DFT results

Bi₄GeTe₇ (P-3m1) | vdW-DF-cx | mass per unit volume 7.66 g/cm^3 | energy above the convex hull of competing phases 1 meV atom⁻¹; vs measured: density 7.638 g/cm³ (trigonal, from X-ray cell)
Cs₃CoO₄ (I-42m) | DFT (r2SCAN) | largest local moment 2.26 μ_B | saturation magnetic polarisation Js 0.00 T | min(E_non-FM) − EFM -4 meV per magnetic atom
KC₈Br (P2₁/m) | r²SCAN+rVV10 | V/N 14 A^3/atom
YHS (P6₃/mmc) | DFT-PBE | net magnetic moment μ 0.0 Bohr magnetons per atom
Cu₂Mg₃S₄ (R-3m) | hybrid DFT (HSE06) | calculated smallest direct band-gap energy Eg,dir 2.89 eV
CsPtAg (P6₃/mmc) | DFT (r2SCAN) | bulk modulus B 35 GPa
La₂CeO₅ (Pnma) | DFT (r2SCAN) | formation enthalpy -3.7 eV per atom
InGaO₃ (Pnma), spin polarisation off | DFT-PBE | mass per unit volume 7.03 g/cm^3 | cohesive energy Ec 4.48 eV per atom
TiRe₂Co₃P₃ (Amm2) | DFT (r2SCAN) | bulk modulus B 271 GPa
elpasolite Cs₂NaScF₆ (Fm-3m), spin polarisation off | DFT (r2SCAN) | formation enthalpy -3.6 eV per atom
Li₂PdCl₄ (C2/m) | r²SCAN+rVV10 | mass per unit volume 3.19 g/cm^3 | energy above the convex hull of competing phases 35 meV atom⁻¹ | cohesive energy Ec 3.33 eV per atom
SrMn₂O₄ (C222₁) | r²SCAN+U+rVV10 | mass per unit volume 5.32 g/cm^3 | energy above the convex hull of competing phases 38 meV atom⁻¹
schreibersite (Fe₂NiP) | DFT (r2SCAN) | mass per unit volume 7.42 g/cm^3 | energy above the convex hull of competing phases 26 meV atom⁻¹ | cohesive energy Ec 4.65 eV per atom | Fermi-level density of states 0.50 per eV per atom
BaMnPdAs2 (P4/nmm) | DFT (r2SCAN) | formation enthalpy -0.9 eV per atom
TiGeO3 (R-3) | r²SCAN+rVV10 | formation enthalpy -2.5 eV per atom
KH4F5 (I-42m) | DFT-PBE | net magnetic moment μ 0.0 Bohr magnetons per atom